According to PBEsol on r2SCAN geometries, molybdenum in an interstitial position in tantalum aluminum carbide (Ta₂AlC) (P6₃/mmc) (remark: not checked against measurements) has a solution energy of Mo relative to bulk Mo of 2.79 eV.
At the HSE06-D3(BJ)//r2SCAN+rVV10 level, the reaction Y* + 3 HCl(g) + 2 CH3CN(g) → Y vacancy holding 3 H + YCl3(CH3CN)2(g) at a top Y atom (originally bonded to 5 O) on bare bixbyite Y2O3(111) (1.94 nm² cell) (remark: not checked against measurements) shows an overall reaction energy, normalized per atom removed of -2.40 eV.
According to DD-PBE0 on HSE06 geometries, substitutional lithium on the aluminum site in alpha-aluminium oxide (R3̄c) (charge -1, spin 1/2, about C1 symmetry, nucleus: Al with 6 O at 1.86 to 2.01 Å, 2.01 Å from the atom with the most spin) has a ²⁷Al CQ of 4.34 MHz and a net unpaired spin inside the atomic Voronoi polyhedron of -0.006 electrons.
At the r2SCAN-D4/SMD//B3LYP-D4 with no outer waters level, the aqueous conversion of [Y(H3SiO4)(OH)(H2O)6]⁺ (square antiprismatic, singlet, ligand bound by 1 O, protonated at O ×3) to [Y(H3SiO4)(OH)(H2O)5]⁺ (capped trigonal prismatic, singlet, ligand bound by 1 O, protonated at O ×3) (balanced by liquid water; ligand, in any protonation state: silicate) (remark: not checked against measurements) shows a standard Gibbs free energy change at 25 °C of 2.1 kJ/mol.
At the ωB97M-V/SMD//B3LYP-D4 with no outer waters level, the aqueous conversion of [Fe(CH2N5)2(H2O)4] (octahedral, quintet, ligand bound by 2 ring N) to [Fe(CH2N5)(CH3N5)(OH)(H2O)3] (octahedral, quintet, ligand bound by 2 ring N, protonated at ring N) (balanced by liquid water; ligand, in any protonation state: 5-aminotetrazolate) (remark: not checked against measurements) shows a standard Gibbs free energy change at 25 °C of 23.9 kJ/mol.
According to DD-RSH-CAM, substitutional palladium on the aluminum site in ordered Ga₀.₈₇₅Al₀.₁₂₅As (F4̄3m) (ordered alloy) (remark: spin-orbit coupling matters here, and is left out; less sure for a partly filled d or f shell; a lower state may be missing) has an E(2-/1-) - E_VBM of 1.20 eV and an E_CBM - E(2-/1-) of 0.51 eV.
According to r2SCAN on r2SCAN+rVV10 geometries, a surface Cu atom (bonded to 9 Cu, and to O of the adsorbate; 0.1 Å above the adsorbate-free surface's top heavy atom; one of 2 alike) beside reacted WO2Cl2 (split into ClO2W (on Cu) and Cl (on Cu)) on Cu(111) (clean surface) (surface concentration Γ = 1.14 nm⁻²) (remark: other products may be lower) has a ground-state q_Bader(Cu) of 0.14 e and a q_Bader(Cu) with the core hole (hole charge included) of 0.64 e.
At the DD-r2SCAN level, the scandium–arsenic complex (Sc_Si–As_Si) in 4H-silicon carbide (energetically preferred configuration in each charge state) (remark: not checked against measurements) shows a lowest eigenvalue of the elastic dipole tensor in charge state 0 (positive for lattice expansion) of 12.5 eV, a P2 (q = 0), elastic dipole tensor eigenvalue with P1 ≤ P2 ≤ P3 (positive for expansion) of 19.3 eV and a P1 in the 0 charge state (elastic dipole principal values ordered P1 ≥ P2 ≥ P3, positive for dilatation of the crystal) of 19.3 eV.
At the HSE06 on r2SCAN geometries level, an O atom (bonded to 1 In and 2 Ga; 3.41 Å from the defect) at interstitial H (charge +1; as a hydroxyl; nearest metals Ga at 2.4 Å, In at 2.5 Å, In at 2.8 Å, In at 2.9 Å and In at 3.0 Å) in amorphous phase of In-Ga-Zn-O with 3:2:1 cation stoichiometry (remark: such values missed their lab check; a learned potential made the glass) shows an oxygen-17 quadrupolar coupling C_Q of 5.24 MHz.
At the RPBE at r2SCAN's lattice level, the sulfur–magnesium complex (S_O–Mg_Ga) in monoclinic gallia (defect charge +3, Ga site with CN = 6 and O site with CN = 3, C1 point symmetry) shows an average distance between the defect S atom and 2 neighboring O atoms of 1.621 Å.
According to DFT (PBEsol), ruthenium monosilicide (Pm3̄m) ((110)[001] shear at a constant hydrostatic pressure of 4 GPa, other stress components relaxed, stress and strain relative to the hydrostatic state) has a τ_true(γ = 1.4%) of 1.18 GPa, a τ_true(γ = 3.5%) of 3.20 GPa, a τ_true(γ = 7%) of 6.94 GPa and a τ_true(γ = 10.5%) of 10.6 GPa.
According to DFT (PBEsol), the band of the Si-O stretch of OH bonded to Al and Si (one mode per cell) at the reacting site after the step O-SiMe3* + Al2Me6 → O-Al2Me5* + SiMe4 (earlier: SiMe3(NMe2) binds at O-H and loses NMe2 as HNMe2) on OH-terminated α-cristobalite SiO₂(101) with 4.9 single Si-OH groups per nm² (cell area 1.6 nm²) (remark: the product may have lower forms) has a d_avg of the bonds involved in the stretching mode of 1.690 Å.
At the binary-encounter-Bethe (BEB) theory on G0W0 levels//ωB97X-D3(BJ) level, gaseous Mo(C4H6)(CO) (name: (butadiene)(carbonyl)molybdenum) (remark: not checked against measurements) shows a total ionisation cross section σ_ion for 8 eV electrons of 0.486 Å², a total ionisation cross section σ_ion for 10 eV electrons of 1.74 Å², a total ionisation cross section σ_ion for 12 eV electrons of 3.22 Å², a total ionisation cross section σ_ion for 15 eV electrons of 5.75 Å², a total ionisation cross section σ_ion for 20 eV electrons of 10.3 Å² and a total ionisation cross section σ_ion for 30 eV electrons of 16.3 Å².
According to r2SCAN+rVV10, the reaction Si-C + HCl → Si-Cl + H-C of one molecule with one Si-C bond in a-SiOC (9 at.% C, H-free, Si₄₂C₁₀O₆₄ supercell) (3-bond average, typical sites) (remark: this method missed its lab check on reaction energies; the glass is a bond-switching model) has a reaction energy ΔE referenced to the isolated molecule and the bare glass, negative if favorable of 1.57 eV.
According to r2SCAN+rVV10, a perovskite SrTiO₃/SrHfO₃ (001) superlattice (1 then 3 cation planes, unstressed, s.g. Pc, a ≤ b in pseudocubic axes) (remark: not checked against measurements; omits the quantum motion that keeps real SrTiO3 non-polar) has a mean polar off-centring of titanium along the a axis of 0.143 Å, an average Ti polar off-centering along b of 0.143 Å and an average c-axis polar displacement of titanium atoms of 0.002 Å.
According to ωB97X-D3(BJ), the saddle point for the gas-phase AlH₂Cl + SiH₄ → AlH₃ + SiH₃Cl ligand-exchange reaction (singlet pathway) has an imaginary-mode wavenumber (magnitude) of 280 cm-1, an Al–Si bond length (additional bond between the reactants) of 2.92 Å, a Mayer bond order of the extra aluminum–silicon bond connecting the two reactant fragments of 0.20 and a total Hirshfeld charge of the reactant 1 fragment of 0.00 e.
At the RPBE ΔSCF on r2SCAN+rVV10 geometries level, an I atom (bonded to Hf; one of 2 alike) of intact adsorbed HfI4 on bare CoSi2(111), ending in a Si-Co-Si trilayer (coverage 0.91 per nm²) (remark: its lab check passed, but had no case like this; at best metastable, as a reacted form is lower) shows an EB(I 3d5/2) (EF = 0, calibrated to one experimental line) of 619.39 eV.
At the DFT (PBEsol) level, Al/Ta co-doped orthorhombic Pbcn Hf₀.₅Zr₀.₅O₂ with 6.25% Al and 6.25% Ta on the cation sites (polar-phase (001) in-plane lattice, ε∥ = -2%, this phase in its lowest-energy epitaxial orientation, single quasirandom Hf₁₄Zr₁₄Al₂Ta₂O₆₄ supercell) (remark: not checked against measurements) shows an energy relative to the polar o-phase (Pca2_1) film of 12.8 meV per formula unit.
According to HSE06 hybrid DFT, substitutional C on an O site with added H near the amorphous Al₂O₃/amorphous In₃GaZn₂O₈ interface (within non-crystalline Al₂O₃, 0.3 Å from interface no. 1) (remark: one site in one model; the passivant doesn't stay bonded at the defect) has an integrated spin density in charge state +7 of 0.00 Bohr magnetons.
According to TASK, interstitial O near the interface of amorphous HfO2 on amorphous SiO2 (1.3 Å into the amorphous HfO2 from interface 1, bonded to 3 Hf at charge +1, bonded to 1 Hf + 1 Si at charge -2) (remark: one site in one model; the glass itself may hold the carrier; includes a wider rearrangement of the stack; the defect moves or rebonds away from this site; not converged with the cell's size; its depth differs with its charge; the same calculation in HSE06 missed its lab check) has a trap energy ET − EV for the 0/-2 transition, with respect to the a-HfO₂ valence band of 0.87 eV.
At the r2SCAN+rVV10 level, the ligand transfer F* + SnCl4 → Cl* + SnFCl3, which hands Cl to a top Hf atom (originally bonded to 6 F) on amorphous-state HfF₄ (1.39 nm² surface cell) (remark: not checked against measurements; one site of one small amorphous model) shows an E_ads of the reactant prior to reaction (more negative = stronger binding) of -0.87 eV, a net reaction energy including product desorption, relative to the separated reactants of 0.51 eV, a final-state energy before desorption, relative to the separated reactants of -0.51 eV and a desorption energy (E_des) of the gas-phase product of 1.02 eV.
At the r2SCAN+rVV10//rev-vdW-DF2 level, the reaction Zr(C2H5)I3* → ZrI3* + C2H5* on Al-terminated D023-ZrAl3(110) (remark: the same calculation in rev-vdW-DF2 missed its lab check) shows a forward barrier Ea,fwd, referenced to the adsorbed reactant of 0.73 eV.
At the HISS level, the H interstitial near the interfaces of a ZrO₂/SiO₂/Si(001) gate stack (1.6 Å into the amorphous ZrO₂ from interface 3, the second SiO₂/ZrO₂ interface, bound to 1 oxygen atoms in charge +1, to 2 zirconium atoms in charge -1) (remark: one site in one model; shallow levels aren't counted; its depth differs with its charge) shows a q(EF = E_VBM), Si of 1 e and a charge state of lowest formation energy at the Si conduction band minimum of -1 e.
At the RPBE//r2SCAN+rVV10 level, the reaction AlMe3 → AlMe2* + Me* (dissociative adsorption) on uncovered Nb(110) surface (1.23 nm² surface cell) (remark: not checked against measurements) shows an adsorption energy before reaction, E(adsorbed) − E(separated) of -0.56 eV and an E(product) − E(separated reactants) of -1.03 eV.